First-principles data

* Zr3Ir2RhAl3 [P31m], neutral Al-on-Ir antisite, 27-atom cell, from the pure elements: r²SCAN+SOC (remark: doubtful: it includes the strain energy of another functional's geometry) ΔEf 1.5 eV
* CuMgNaF₆ [No. 149]: mBEEF (remark: doubtful) hole effective mass (harmonic mean over directions) 7.314 m_0
* AcCsSSe [No. 160]: DFT-r2SCAN volume 37 Å³/atom
* Ta₃Ti₅C₄ [No. 8], neutral vacant carbon site (next to 1 Ta and 5 Ti), 24-atom cell, from the pure elements: DFT-PBEsol ΔEf 2.8 eV
* NiMo₄W [No. 2]: TM DOS near EF (about ±0.4 eV) 1.039 states/eV per atom
* SnRuCe (010) surface [No. 12], 9.5 Å film: DFT-r2SCAN work function 3.8 eV
* Al₃Cu₇ [No. 12]: DFT-r2SCAN volume 12 Å³/atom
* Fe5Co2 [R-3m], (0001) surface, 11.3 Å film: vdW-DF2 DOS near EF (about ±0.2 eV) 1.090 states/eV per atom, spin polarisation in the vicinity of the Fermi level -18.40 %, maximum local spin moment 2.692 μ_B